DFT results

formula	symmetry	theory	remark	average DOS within approximately ±0.4 eV of the Fermi level [states/eV per atom]
In2AsN	P4/mmm	TPSS	doubtful	0.361